Simulation summary

| Crystal | Symmetry | Functional | Result | experiment |
|---|---|---|---|---|
| CuHgPtO4 | Imma | r2SCAN | net magnetic moment 0.00 μB per atom | - |
| Sn2WF8 | C2/m | r2SCAN+U+rVV10 | electron mass within layers 42 m_e; electron density of states mass 10 m_e; effective density of conduction states at 300 K 8.2e+20 per cm³; distance to the next conduction band of its spin 1.26 eV; distance to the conduction bottom of the other spin 0.91 eV; hole mass 6.1 m_e | - |
| KLi2PS4 | I-42m | r2SCAN shifted to the HSE06 gap | refractive index at 589 nm (across c) 2.09; refractive index at 589 nm (along c) 2.06 | - |
| orthorhombic nickel arsenate | - | r2SCAN+U | energy above hull 0.0 meV/atom; density 5.52 g/cm³ | Ni3(AsO4)2 (xanthiosite, P21/c): density = 5.37 g/cm³ (measured specific gravity) |